Task: estimate the hybrid DFT (HSE06) result for Pb4O7 (space group R-3).
Answer: net spin moment 0.00 Bohr magnetons per atom

Task: estimate the DFT (r2SCAN) result for Cs6Pb6Ti4Si2O21 (space group P-31m).
Answer: formation energy -2.38 eV per atom

Q: What does DFT (r2SCAN) give for W$_{3}$VC$_{4}$ (space group P6$_{3}$/mmc, #194)?
A: The formation energy is -0.23 eV per atom.

Task: estimate the hybrid DFT (HSE06) result for a neutral O vacancy in Y$_{3}$TlO$_{6}$ (space group Ia$\bar{3}$, #206) (in the oxygen-rich limit).
Answer: formation enthalpy 3.21 eV

Task: estimate the DD-r2SCANH with spin-orbit coupling result for AlSr$_{3}$LiSb$_{2}$Se$_{2}$ (space group P2/m, #10).
Answer: theoretical E$_{gap}$ 1.15 eV

Task: estimate the DFT (LDA) result for the (130) surface of ScGe2 (space group Cmcm).
Answer: vacuum work function 4.27 eV

Task: estimate the r2SCAN+rVV10 result for Y$_{2}$Ge$_{3}$Te$_{6}$ (space group C2/m, #12).
Answer: formation energy -0.72 eV per atom

Task: estimate the r2SCANh result for PdCu$_{16}$B$_{16}$Se$_{15}$S$_{16}$ (space group P1, #1).
Answer: V/N 15.4 Å3/atom

Task: estimate the r2SCAN+rVV10 result for the (11-20) surface of LiSc6RuI12 (space group R-3).
Answer: CO adsorption energy with the functional used in this calculation -0.72 eV and intramolecular bond distance in adsorbed CO 1.126 angstrom

Q: What does DFT (r2SCAN) give for Al39HfN40 (space group Cm)?
A: The V/N is 10.5 Å3/atom.

Q: What does r2SCAN+rVV10 give for TlTaF8 (space group P-1)?
A: The bulk modulus B is 24 GPa.

Q: What does DFT (r2SCAN) give for Mg$_{2}$SrN$_{2}$ (space group P$\bar{3}$m1, #164)?
A: The V/N is 14.3 Å3/atom.

Q: What does DFT (r2SCAN) give for MgFe2O4 (space group Imma)?
A: The mass density is 4.57 g/cm³, the energy relative to competing phases is -20 meV/atom and the cohesive energy (E$_{coh}$) is 5.28 eV per atom.
Measurements on MgFe2O4 (cubic, Fd-3m) find a density of 4.5 g/cm³.

Q: What does DFT (r2SCAN) give for Y8C3OSe4 (space group R-3m)?
A: The mass density is 5.68 g/cm³, the energy relative to competing phases is 23 meV/atom, the cohesive energy (E$_{coh}$) is 6.01 eV per atom and the total density of states (TDOS) at E$_{F}$ is 0.25 per eV per atom.

Task: estimate the DFT (r2SCAN) result for Rh$_{2}$Y(10$\bar{1}$1) surface (space group P6$_{3}$/mmc, #194).
Answer: γ$_{surf}$ 1.92 J m⁻²

Q: What does hybrid DFT (HSE06) give for BaSb$_{2}$O$_{4}$ (space group C2/m, #12)?
A: The theoretical E$_{gap}$ is 4.18 eV.

Task: estimate the DFT (r2SCAN) result for Sr$_{2}$As$_{7}$I (space group P2$_{1}$/m, #11).
Answer: mass density 4.86 g/cm³, energy relative to competing phases 26 meV/atom and cohesive energy (E$_{coh}$) 3.21 eV per atom

Q: What does DFT (r2SCAN) give for Ti$_{3}$GaTl$_{9}$O$_{12}$ (space group P2$_{1}$, #4)?
A: The theoretical E$_{gap}$ is 2.20 eV.

Q: What does DFT (r2SCAN) give for TiNb3O4 (space group P-3m1)?
A: The formation energy is -1.87 eV per atom.

Q: What does DFT (r2SCAN) give for double perovskite MgSr$_{2}$TeO$_{6}$(114) surface (space group I4/m, #87)?
A: The γ$_{surf}$ is 1.46 J m⁻².

Q: What does DFT (r2SCAN) give for Hf$_{4}$CsO$_{7}$N (space group Cm, #8)?
A: The mass density is 8.48 g/cm³, the energy relative to competing phases is 13 meV/atom and the cohesive energy (E$_{coh}$) is 7.19 eV per atom.

Q: What does B3LYP give for Ni$_{16}$Si$_{7}$PoO$_{32}$ (space group P$\bar{4}$3m, #215)?
A: The theoretical E$_{gap}$ is 4.12 eV.

Task: estimate the hybrid DFT (HSE06) result for Hf$_{8}$Ba$_{16}$S$_{35}$ (space group P1, #1).
Answer: theoretical E$_{gap}$ 0.10 eV

Q: What does DFT (r2SCAN) give for Li2PdGeO4 (space group Pnnm)?
A: The net spin moment is 0.00 Bohr magnetons per atom.